Calculated properties

[SOGGA] Ir2Co3PtAl2 (space group Pmmm): density of states within about 0.4 eV of the Fermi level = 1.181 states/eV per atom, spin polarisation near the Fermi level = -27.00 %, largest spin moment on one atom = 1.546 μB
[DFT-r2SCAN] HfVGa (space group Imma), W(V), 1 out of 12: density of states within about 0.4 eV of the Fermi level = 0.855 states/eV per atom
[r2SCAN+rVV10] Mn6N (space group C2/m), H(i)^{0}, 28-atom supercell: density of states within about 0.4 eV of the Fermi level = 1.068 states/eV per atom
[mTASK] Sr2Zn3Ga5 (space group P-4m2) (remark: doubtful): density of states within about 0.4 eV of the Fermi level = 0.264 states/eV per atom